Calculated properties

formula & space group & method & bulk elastic modulus [GPa] \\
\hline
Sc$_{4}$CoAg$_{2}$Ga & #166 & DFT (PBEsol) & 99 \\
Pb$_{2}$HgS$_{2}$Cl$_{2}$ & #12 & r2SCAN+rVV10 & 25 \\